Relaxed structures from a DFT study of Bi on P's site at the P core of the 90° Shockley partial in InP (F-43m)

They can include metastable forms and reference structures, such as a clean host or a free molecule. Learned potentials proposed many of the starting structures, and made any amorphous part.

The defect in the dipole's cell (BiIn288P287, charge -2), relaxed in r2SCAN:
576
Lattice="20.4103 -20.5032 0.021 22.9027 20.5032 -0.0398 0 0 16.707" pbc="T T T"
P 21.236 -17.52 0.047
In 23.626 -16.659 0.035
P 16.285 -14.086 0.035
P 23.516 -14.1 0.018
In 18.703 -13.239 0.028
P 11.415 -10.663 0.039
P 18.676 -10.675 0.016
In 13.841 -9.8 0.014
In 21.09 -9.824 0.007
P 21.133 -7.263 0
In 30.68 -6.481 -0.005
In 8.95 -6.367 0.029
In 16.328 -6.396 0.002
P 37.695 -3.917 0.001
P 8.854 -3.813 0.029
In 3.976 -2.985 0.037
P 39.82 -0.443 -0.015
In 8.196 0.403 0.046
P 36.885 2.944 0.035
In 31.886 3.774 0.05
In 39.3 3.852 0.017
P 17.445 6.446 -0.012
P 24.599 6.424 -0.015
P 31.887 6.363 0.018
In 19.834 7.293 -0.014
In 27.023 7.265 -0.009
In 34.312 7.254 0.013
P 19.839 9.842 -0.004
P 27.053 9.827 -0.004
In 15.047 10.633 0.008
In 22.238 10.694 -0.006
In 29.471 10.689 0.006
P 15.007 13.175 0.048
P 22.187 13.246 0.004
P 29.439 13.251 -0.004
In 17.392 14.043 -0.01
In 24.59 14.1 -0.002
P 24.47 16.654 0.002
In 19.646 17.501 -0.005
P 3.598 -0.443 0.113
In 1.19 0.434 0.085
In 33.154 -3.277 0.157
In 14.543 0.593 0.194
Bi 33.813 -0.539 0.789
In 12.059 0.594 1.469
P 12.751 -3.72 1.937
P 36.213 -0.608 1.92
In 12.67 -6.298 2.041
P 27.207 -3.867 2.047
P 29.934 -0.48 1.962
P 22.926 -0.427 2.037
In 25.369 0.445 1.952
P 11.431 3.037 2.017
P 25.71 2.991 2.041
In 28.174 3.812 2.047
In 6.764 3.894 2.045
In 13.793 3.94 2.042
In 9.071 7.276 2.028
P 17.632 -17.51 2.138
In 20.038 -16.653 2.132
P 19.915 -14.096 2.115
P 27.088 -14.064 2.072
In 15.027 -13.272 2.123
In 22.319 -13.245 2.104
P 15.033 -10.688 2.109
P 22.283 -10.687 2.093
P 29.45 -10.688 2.068
In 31.864 -9.907 2.073
In 10.215 -9.76 2.129
In 17.459 -9.828 2.105
In 24.682 -9.825 2.087
P 31.849 -7.375 2.068
P 17.51 -7.26 2.103
P 24.71 -7.27 2.077
P 10.23 -7.174 2.116
In 19.935 -6.407 2.089
In 27.112 -6.425 2.068
P 5.232 -3.82 2.135
P 20.084 -3.846 2.087
In 36.551 -3.136 2.129
In 22.508 -2.968 2.057
In 29.608 -3.035 2.052
In 15.274 -2.929 2.061
P 15.904 -0.443 2.114
In 18.272 0.429 2.099
In 40.87 0.44 2.116
P 4.404 2.974 2.097
P 18.509 2.985 2.073
In 35.551 3.704 2.122
In 20.901 3.862 2.072
P 35.505 6.314 2.093
P 21.004 6.419 2.078
P 28.246 6.386 2.069
P 13.847 6.472 2.071
In 30.676 7.249 2.107
In 16.251 7.265 2.078
In 23.408 7.282 2.079
P 16.249 9.806 2.093
P 23.437 9.839 2.086
P 30.703 9.831 2.093
In 18.634 10.678 2.089
In 25.848 10.696 2.087
P 18.577 13.228 2.099
P 25.814 13.256 2.091
In 20.965 14.093 2.09
In 28.229 14.124 2.093
P 20.834 16.645 2.095
In 23.222 17.509 2.084
P 22.872 20.057 2.094
In 34.242 -6.562 2.204
In 7.653 -2.919 2.16
In 4.822 0.431 2.176
P 32.992 2.961 2.242
P 34.188 -4.035 2.327
P 7.27 -0.379 2.274
In 32.138 0.561 2.76
P 12.325 -0.422 3.858
In 28.742 0.414 4.024
P 30.614 -4.086 4.115
P 23.652 -3.855 4.147
In 26.056 -2.998 4.128
In 11.645 -2.886 4.098
P 26.366 -0.447 4.112
P 14.929 2.972 4.116
In 10.274 3.933 4.118
In 24.511 3.852 4.138
P 10.263 6.473 4.117
P 21.235 -17.522 4.218
In 23.631 -16.665 4.207
P 16.276 -14.105 4.207
P 23.508 -14.11 4.192
In 18.693 -13.253 4.2
In 25.902 -13.257 4.177
P 11.42 -10.673 4.21
P 18.671 -10.691 4.189
P 25.85 -10.706 4.172
In 28.248 -9.881 4.16
In 13.833 -9.769 4.189
In 21.082 -9.838 4.181
P 21.125 -7.279 4.172
P 28.237 -7.341 4.156
P 13.858 -7.183 4.162
In 30.653 -6.607 4.157
In 16.306 -6.367 4.188
In 23.528 -6.411 4.161
In 9.032 -6.24 4.21
P 16.425 -3.803 4.19
P 9.072 -3.635 4.216
In 3.939 -2.991 4.209
In 18.89 -2.966 4.171
P 3.552 -0.448 4.203
P 19.352 -0.435 4.225
P 39.624 -0.438 4.151
In 1.142 0.427 4.205
In 14.719 0.4 4.192
In 21.78 0.438 4.159
In 37.149 0.411 4.159
P 29.35 2.935 4.164
P 22.088 2.989 4.152
P 36.859 2.966 4.195
P 7.885 3.1 4.154
In 17.316 3.835 4.154
In 39.288 3.833 4.176
P 17.411 6.393 4.169
P 24.62 6.416 4.156
P 31.863 6.417 4.239
In 34.316 7.241 4.187
In 12.66 7.281 4.16
In 19.803 7.264 4.167
In 27.043 7.273 4.159
P 12.646 9.814 4.159
P 19.822 9.82 4.178
P 27.083 9.844 4.167
In 15.058 10.6 4.196
In 22.22 10.684 4.174
In 29.503 10.731 4.179
P 15.034 13.127 4.246
P 22.169 13.239 4.181
P 29.512 13.313 4.172
In 17.39 14.059 4.205
In 24.571 14.094 4.175
P 24.439 16.648 4.175
In 19.625 17.519 4.182
P 37.684 -3.899 4.26
In 31.831 3.855 4.323
In 32.912 -3.142 4.377
In 8.383 0.586 4.399
P 32.134 -0.659 5.021
In 10.863 0.589 5.663
P 30.09 -0.674 5.91
P 29.447 -10.692 6.25
In 27.089 -6.469 6.246
P 20.088 -3.854 6.249
P 27.137 -3.918 6.225
In 29.535 -3.175 6.194
In 22.51 -2.982 6.245
In 25.318 0.457 6.241
P 11.443 3.038 6.182
P 18.488 2.976 6.246
P 25.686 2.999 6.24
In 20.893 3.843 6.237
In 28.134 3.844 6.233
In 13.831 3.859 6.221
P 13.843 6.413 6.232
P 21.001 6.404 6.248
In 9.07 7.268 6.217
In 23.407 7.266 6.243
P 22.864 20.072 6.25
P 17.604 -17.519 6.309
In 20.015 -16.668 6.302
P 19.9 -14.108 6.291
P 27.085 -14.073 6.278
In 22.306 -13.259 6.281
In 15.066 -13.233 6.298
P 15.048 -10.661 6.273
P 22.268 -10.7 6.272
In 31.854 -9.887 6.269
In 10.22 -9.771 6.301
In 17.472 -9.821 6.277
In 24.666 -9.841 6.257
P 31.833 -7.356 6.269
P 17.521 -7.26 6.262
P 24.685 -7.289 6.252
P 10.232 -7.182 6.295
In 34.225 -6.521 6.324
In 19.943 -6.409 6.261
In 12.67 -6.302 6.276
P 5.208 -3.847 6.282
P 12.742 -3.718 6.278
In 36.448 -2.984 6.316
In 7.618 -2.925 6.28
In 15.245 -2.913 6.302
P 7.01 -0.436 6.325
P 22.918 -0.442 6.251
P 36.062 -0.446 6.258
In 4.644 0.421 6.318
In 18.118 0.432 6.301
In 40.82 0.424 6.254
P 4.39 2.979 6.279
In 35.638 3.828 6.314
In 6.762 3.882 6.268
P 28.234 6.41 6.257
P 35.552 6.4 6.277
In 16.237 7.249 6.262
In 30.659 7.285 6.321
P 16.246 9.793 6.288
P 23.435 9.825 6.254
P 30.697 9.856 6.282
In 18.63 10.674 6.27
In 25.846 10.679 6.255
P 18.579 13.223 6.294
P 25.805 13.238 6.255
In 20.962 14.104 6.269
In 28.216 14.104 6.252
P 20.829 16.658 6.273
In 23.216 17.522 6.263
P 34.145 -3.996 6.394
P 15.658 -0.377 6.416
P 33.194 2.98 6.364
In 33.639 0.466 6.722
P 10.587 -0.439 8.035
P 26.611 -0.442 8.233
In 29.116 0.409 8.156
P 25.855 -10.674 8.347
In 28.259 -9.854 8.337
P 28.257 -7.312 8.337
P 13.89 -7.235 8.34
In 23.534 -6.406 8.346
P 30.656 -3.972 8.315
P 16.477 -3.846 8.347
P 23.672 -3.845 8.335
In 18.92 -2.989 8.347
In 26.082 -2.968 8.32
In 11.273 -2.907 8.269
P 19.353 -0.455 8.34
In 21.754 0.442 8.325
P 7.942 2.979 8.334
P 22.07 2.99 8.332
P 29.398 2.959 8.288
P 15.009 3.104 8.333
In 10.3 3.894 8.28
In 17.384 3.9 8.34
In 24.491 3.862 8.328
P 10.261 6.439 8.299
P 17.449 6.441 8.346
P 24.599 6.419 8.34
In 12.662 7.253 8.317
In 19.836 7.291 8.34
In 27.022 7.261 8.348
P 12.652 9.791 8.323
In 22.239 10.697 8.343
P 22.187 13.25 8.348
In 24.589 14.104 8.345
P 24.466 16.657 8.34
P 21.226 -17.526 8.388
In 23.617 -16.666 8.383
P 16.276 -14.104 8.389
P 23.509 -14.108 8.368
In 18.691 -13.249 8.382
In 25.89 -13.218 8.351
P 11.417 -10.679 8.395
P 18.669 -10.684 8.37
In 13.84 -9.808 8.37
In 21.082 -9.831 8.362
P 21.125 -7.269 8.355
In 30.659 -6.503 8.352
In 8.951 -6.367 8.383
In 16.328 -6.4 8.356
P 37.636 -3.854 8.406
P 8.856 -3.813 8.383
In 3.97 -2.982 8.38
P 3.57 -0.442 8.442
P 39.683 -0.435 8.353
In 37.202 0.338 8.441
In 1.149 0.424 8.386
In 8.2 0.404 8.397
P 36.867 2.927 8.382
In 31.887 3.769 8.437
In 39.271 3.828 8.368
P 31.883 6.36 8.387
In 34.316 7.231 8.38
P 19.843 9.839 8.352
P 27.053 9.825 8.35
In 15.041 10.652 8.366
In 29.468 10.695 8.37
P 14.992 13.194 8.409
P 29.439 13.255 8.352
In 17.359 14.105 8.365
In 19.598 17.522 8.355
In 33.004 -3.058 8.471
In 14.544 0.594 8.548
P 33.677 -0.709 8.896
In 12.06 0.596 9.823
P 12.751 -3.722 10.29
P 29.946 -0.509 10.343
In 25.388 0.436 10.328
P 27.09 -14.063 10.424
P 22.28 -10.69 10.447
P 29.456 -10.683 10.421
In 31.869 -9.891 10.428
In 24.678 -9.83 10.44
P 31.858 -7.36 10.421
P 24.704 -7.276 10.433
In 19.935 -6.408 10.445
In 27.105 -6.433 10.423
In 12.67 -6.3 10.394
P 27.189 -3.88 10.411
P 20.088 -3.847 10.446
In 22.512 -2.969 10.422
In 29.585 -3.045 10.402
In 15.275 -2.93 10.414
P 22.938 -0.429 10.401
In 40.887 0.431 10.42
P 4.401 2.975 10.444
P 11.431 3.038 10.371
P 18.51 2.982 10.429
P 25.71 2.987 10.4
In 28.174 3.808 10.401
In 6.762 3.894 10.396
In 13.793 3.943 10.396
In 20.901 3.859 10.426
P 21.006 6.415 10.43
P 28.246 6.384 10.425
P 13.847 6.474 10.425
In 9.073 7.281 10.381
In 16.251 7.269 10.43
In 23.407 7.282 10.43
P 16.25 9.81 10.441
P 23.438 9.84 10.435
In 18.633 10.688 10.436
In 25.848 10.699 10.437
P 18.577 13.236 10.438
P 25.814 13.259 10.438
In 20.965 14.098 10.434
In 28.227 14.13 10.445
P 20.837 16.645 10.426
In 23.222 17.509 10.423
P 22.89 20.058 10.42
P 17.627 -17.516 10.483
In 20.029 -16.659 10.477
P 19.915 -14.099 10.464
In 15.022 -13.283 10.479
In 22.318 -13.248 10.456
P 15.033 -10.695 10.463
In 10.216 -9.765 10.482
In 17.457 -9.83 10.46
P 17.51 -7.261 10.458
P 10.23 -7.177 10.469
In 34.225 -6.45 10.53
P 5.23 -3.815 10.481
In 7.651 -2.916 10.51
In 36.491 -2.877 10.5
P 15.903 -0.445 10.468
In 4.81 0.43 10.506
In 18.272 0.426 10.454
P 33.045 2.837 10.548
In 35.577 3.648 10.494
P 35.512 6.282 10.454
In 30.678 7.246 10.473
P 30.703 9.829 10.451
P 34.161 -3.923 10.592
P 7.261 -0.377 10.618
P 36.05 -0.394 10.56
In 32.353 0.318 10.742
P 12.321 -0.422 12.211
In 11.642 -2.886 12.449
In 28.817 0.421 12.391
In 37.468 0.403 12.438
P 23.512 -14.109 12.544
In 25.905 -13.255 12.529
P 18.681 -10.679 12.543
P 25.855 -10.703 12.525
In 28.253 -9.875 12.511
In 13.833 -9.77 12.539
In 21.092 -9.829 12.535
P 21.133 -7.271 12.528
P 28.246 -7.336 12.509
P 13.857 -7.184 12.515
In 30.661 -6.591 12.507
In 16.306 -6.367 12.541
In 23.537 -6.403 12.518
P 30.644 -4.074 12.462
P 37.704 -3.868 12.538
P 16.424 -3.803 12.545
P 23.669 -3.848 12.511
In 18.89 -2.966 12.526
In 26.076 -2.988 12.499
P 3.568 -0.446 12.547
P 26.424 -0.442 12.479
In 1.163 0.432 12.532
In 14.716 0.4 12.544
In 21.78 0.439 12.514
P 29.36 2.945 12.514
P 14.928 2.972 12.469
P 22.088 2.99 12.507
P 7.883 3.102 12.506
In 17.314 3.836 12.507
In 10.273 3.937 12.47
In 24.509 3.856 12.491
In 39.311 3.855 12.533
P 17.411 6.393 12.519
P 24.618 6.42 12.509
P 10.264 6.477 12.47
In 34.319 7.231 12.526
In 12.661 7.289 12.513
In 19.803 7.262 12.515
In 27.04 7.279 12.507
P 12.649 9.824 12.512
P 19.825 9.817 12.519
P 27.081 9.849 12.519
In 15.056 10.629 12.53
In 22.221 10.684 12.522
In 29.502 10.734 12.532
P 15.035 13.161 12.55
P 22.172 13.238 12.523
P 29.508 13.316 12.525
In 17.394 14.093 12.532
In 24.573 14.095 12.523
P 24.444 16.648 12.517
In 19.664 17.515 12.531
P 21.233 -17.52 12.566
In 23.63 -16.665 12.557
P 16.298 -14.086 12.56
In 18.71 -13.239 12.551
P 11.42 -10.679 12.561
In 9.03 -6.239 12.561
P 9.068 -3.633 12.568
In 3.941 -2.99 12.557
P 19.352 -0.434 12.58
P 39.88 -0.439 12.573
P 36.918 2.957 12.577
In 31.867 3.77 12.6
P 31.881 6.358 12.571
In 32.955 -3.131 12.692
In 8.373 0.586 12.748
P 32.277 -0.637 13.282
In 10.855 0.588 14.014
P 30.238 -0.633 14.25
In 29.61 -3.123 14.535
P 36.287 -0.449 14.531
P 11.44 3.037 14.534
P 19.917 -14.092 14.646
P 27.087 -14.07 14.632
In 15.085 -13.212 14.644
In 22.322 -13.246 14.635
P 22.282 -10.687 14.626
P 29.453 -10.686 14.603
P 15.056 -10.644 14.626
In 31.858 -9.877 14.622
In 10.218 -9.769 14.646
In 17.481 -9.811 14.629
In 24.68 -9.826 14.609
P 17.526 -7.252 14.616
P 24.707 -7.272 14.607
P 31.849 -7.342 14.621
P 10.23 -7.18 14.645
In 19.948 -6.403 14.615
In 27.113 -6.445 14.598
In 12.668 -6.302 14.627
P 27.203 -3.891 14.586
P 5.205 -3.845 14.637
P 20.092 -3.848 14.604
P 12.739 -3.717 14.63
In 22.513 -2.976 14.599
In 36.524 -3.009 14.62
In 7.615 -2.924 14.633
P 22.925 -0.436 14.603
In 25.326 0.462 14.578
In 41.005 0.46 14.638
P 4.387 2.981 14.633
P 18.486 2.979 14.599
P 25.69 3.006 14.59
In 20.891 3.847 14.59
In 6.76 3.883 14.622
In 13.829 3.859 14.573
In 28.136 3.86 14.566
In 35.7 3.877 14.644
P 13.842 6.413 14.583
P 20.999 6.408 14.601
P 28.235 6.421 14.605
P 35.569 6.436 14.631
In 9.072 7.273 14.571
In 16.234 7.256 14.608
In 23.405 7.27 14.595
In 30.673 7.264 14.64
P 16.242 9.802 14.623
P 23.432 9.829 14.608
P 30.701 9.841 14.624
In 18.633 10.666 14.609
In 25.844 10.682 14.607
P 18.591 13.213 14.61
P 25.802 13.241 14.609
In 20.977 14.09 14.62
In 28.214 14.107 14.606
P 20.861 16.639 14.621
In 23.244 17.515 14.619
P 22.995 20.072 14.632
P 17.633 -17.505 14.673
In 20.038 -16.65 14.661
In 34.255 -6.544 14.656
P 34.214 -4.014 14.701
In 15.242 -2.913 14.654
P 7.007 -0.435 14.68
In 4.639 0.423 14.675
In 18.113 0.434 14.652
P 33.249 3.02 14.687
P 15.655 -0.377 14.768
In 33.95 0.555 14.788
P 10.584 -0.438 16.388
In 29.116 0.44 16.472
In 11.27 -2.906 16.622
P 26.619 -0.431 16.574
In 37.42 0.406 16.622
P 29.398 2.98 16.627
In 10.299 3.892 16.633
In 25.898 -13.209 16.705
P 25.866 -10.662 16.701
In 28.271 -9.84 16.69
P 28.278 -7.292 16.691
P 13.889 -7.229 16.692
In 23.543 -6.399 16.696
P 30.725 -3.93 16.677
P 16.474 -3.843 16.7
P 23.687 -3.839 16.684
In 18.916 -2.985 16.697
In 26.097 -2.961 16.661
P 19.349 -0.451 16.69
In 21.747 0.448 16.669
P 7.94 2.979 16.687
P 22.07 2.995 16.684
P 15.008 3.104 16.685
In 17.381 3.904 16.692
In 24.491 3.868 16.675
P 10.26 6.438 16.652
In 12.662 7.249 16.67
P 12.652 9.788 16.675
